{"compound": "clean molybdenum (110) surface", "system": "reaction Mo(PhEt)2 → Mo(PhEt)* + PhEt* (Mo(PhEt)2 = bis(ethylbenzene)molybdenum) at a full inhibitor layer of butylphosphonic acid (bound by BuPO3H2 → PC4H10O3* + ½ H2; 5.9 per nm²), less one molecule per cell,, 1.54 nm² cell, gas at 10 Pa", "method": "transition-state theory on r2SCAN+rVV10", "remark": "not checked against measurements; a structure isn't fully relaxed; a surface atom is drawn up, over an unknown barrier; from a constrained structure, not a true saddle; its electronic state is in doubt; the final products' energy is unknown; the inhibitors move aside, over an unknown barrier; the reference layer relaxed to a lower form; with estimated vibrations", "log10 of the net rate per site in s⁻¹ at 150 °C, ignoring competing reactions": -97.4, "log10 of the net rate per site in s⁻¹ at 250 °C, ignoring competing reactions": -79.0, "log10 of the net rate per site in s⁻¹ at 350 °C, ignoring competing reactions": -66.5}
{"compound": "AlIr(110) surface", "space_group": "Pm-3m", "system": "16.9 Å slab, relaxed in the 1×1 cell, cut between atomic planes 2.12 Å apart, with Ir and Al outermost on both sides", "method": "r²SCAN", "work function φ [eV]": 5.12}
{"compound": "gaseous Zr(NEtMe)⁺", "system": "triplet, rearranged, cation of: (ethylmethylamido)zirconium", "method": "PBE0-D3(BJ)//ωB97X-D3(BJ)", "remark": "the singlet is spin-contaminated, so the true gap is probably about twice this", "singlet energy relative to the triplet (without ZPE) [eV]": 0.23}
{"compound": "the gas-phase oxidative addition Mo(CO)5 + SiH2Cl2 → Mo(SiH2Cl)Cl(CO)5", "method": "r2SCAN-D4//ωB97X-D3(BJ)", "remark": "the same calculation in ωB97M-V missed its lab check on transition metals' reaction enthalpies", "ΔrH(298 K) [kJ/mol]": 5.5}
{"compound": "one Bi atom on free-standing pristine monolayer 1T-PtSe2", "system": "where it lands", "method": "r2SCAN+rVV10", "net Bader charge of Bi [e]": 0.70, "Bi magnetic moment (Hirshfeld) [Bohr magnetons]": 0.45, "total spin moment of the cell [Bohr magnetons]": 1, "r_min(Bi–Se) [Å]": 2.63, "r_min(Bi–Pt) [Å]": 2.71}
{"compound": "one W atom on free-standing monolayer 1H-MoTe2 with O in place of one Te of the upper face", "method": "RPBE on r2SCAN+rVV10 geometries", "remark": "the same calculation in r2SCAN+rVV10 missed its lab check; the top is a crossing of two electronic states", "relative energy of the permeation transition state (reference: isolated atom) [eV]": -0.33, "transition-state energy for passing through the sheet, relative to an adatom on the pristine sheet [eV]": 0.74}
{"compound": "low-density amorphous InGaZnO4 (5.53 g/cm³)", "system": "Ga atom (bonded to 4 O at 1.81 to 1.87 Å), defect-free, quenched sample 3", "method": "r2SCAN with semicore states", "remark": "such values missed their lab check; a learned potential made the glass", "⁷¹Ga C_Q [MHz]": 18.7}
{"compound": "gaseous Mo(cod)(CO)3⁺", "system": "doublet, cation of: tricarbonyl(1,5-cyclooctadiene)molybdenum", "method": "ωB97X-D3(BJ)", "ZPVE [eV]": 5.686}
{"compound": "θ-Al2O3", "space_group": "C2/m", "system": "interstitial Cl, in the lowest form on its migration path", "method": "HSE06", "remark": "not checked against measurements", "algebraically smallest eigenvalue of Pij, the elastic dipole tensor, in the -1 charge state with EF at the valence-band edge (positive if the crystal expands) [eV]": 3.2, "intermediate principal double-force moment of the defect (elastic dipole, positive = expansive), charge -1, Fermi level at the top of the valence band [eV]": 28.6, "P1 in the -1 charge state for EF = Ev (elastic dipole principal values ordered P1 ≥ P2 ≥ P3, positive for dilatation of the crystal) [eV]": 40.0}
{"compound": "amorphous In-Ga-Zn oxide (In:Ga:Zn = 1:1:4)", "system": "Zn atom (bonded to 4 O; 2.73 Å from the defect) at interstitial H (charge +1; as a hydroxyl; nearest metals Zn at 2.4 Å, Ga at 2.5 Å, Zn at 2.7 Å, Zn at 2.7 Å and Zn at 2.7 Å)", "method": "r²SCAN", "remark": "such values missed their lab check; a learned potential made the glass; includes a lasting rearrangement of the glass", "⁶⁷Zn quadrupolar coupling constant C_Q [MHz]": 26.9, "electric-field-gradient (EFG) asymmetry η": 0.85}
{"compound": "low-cristobalite SiO2(101) (single-silanol coverage: 4.9 nm⁻²)", "system": "band of the Si-O stretch of OH bonded to Si (mixed with the motion of the slab's own bonds; one mode per cell) at the reacting site after the step Mo(CO)6 → Mo(CO)5* + CO, 1.6 nm² cell", "method": "r2SCAN+rVV10", "remark": "such values missed their lab check in r2SCAN+rVV10; the product may have lower forms", "harmonic vibrational wavenumber ν̃ [cm^-1]": 967, "vibrational wavenumber in the harmonic approximation with hydrogen exchanged for deuterium [cm^-1]": 946}
{"compound": "RhLaSi3", "space_group": "I4mm", "system": "r2SCAN structure", "method": "PBEsol + Boltzmann transport with a constant mean free path", "remark": "the same calculation in r2SCAN missed its lab check", "apparent charge-carrier density from the modulus of the mean Hall constant at 295 K [×10²² cm⁻³]": 4.89, "ratio of Hall mobility to mean free path (in nm) at 295 K [cm² V⁻¹ s⁻¹]": 0.738}
{"compound": "gaseous RuCl3(NH2)⁺", "system": "doublet, cation of: amidotrichlororuthenium", "method": "ωB97X-D3(BJ)", "minimum Ru–Cl distance between central atom and ligand [Å]": 2.130, "longest Ru(center)–Cl(ligand) distance [Å]": 2.152, "Ru–N distance [Å]": 1.783, "minimum Cl-Ru-Cl angle [°]": 105, "largest Cl–Ru–Cl bond angle [°]": 125, "smallest Cl–Ru–N valence angle [°]": 94}
{"compound": "pristine CoSi2(111) terminated by a complete Si–Co–Si triple layer", "system": "surface Si atom (bonded to 3 Co and 3 Si, and to O of the adsorbate; level with the adsorbate-free surface's top heavy atom) beside intact adsorbed AlMe2(OiPr), coverage 0.91 per nm²", "method": "RPBE ΔSCF on r2SCAN+rVV10 geometries", "remark": "its lab check passed, but had no case like this; at best metastable, as a reacted form is lower", "binding energy of the Si 2p3/2 photoemission line (zero at the Fermi level, calibrated using one measured line) [eV]": 99.75, "Si 2p3/2 BE shift from the substrate signal [eV]": 0.25}
{"compound": "β-silicon nitride", "system": "Pt_{Si}, charge -1, spin 1/2, about C1 symmetry, nucleus: Si with 4 N at 1.66 to 1.74 Å, 3.11 Å from the atom with the most spin", "method": "DD-PBE0 on HSE06 geometries", "atomic spin population (Voronoi partitioning) [electrons]": 0.004}
{"compound": "N2H4 on an initially clean (100) surface of MgO", "system": "coverage 0.71 per nm², intact", "method": "RPBE-D3//r2SCAN+rVV10", "binding energy to the surface (negative if bound) [eV]": -0.87}